Br2ITl [R-3m] was studied in r2SCAN+rVV10, where its formation enthalpy equals -0.44 eV per atom.
LiTlO2 [I41/amd] was studied in DD-r2SCANH with spin-orbit coupling, where its calculated bandgap energy equals 1.58 eV.
Ba2InO6Os [Fm-3m] was studied in r2SCAN, where its calculated smallest direct gap equals 1.39 eV.
Within r2SCAN, Hf2OsP2Rh [P21/m] is found to have a volume per atom of 15.0 Å3/atom.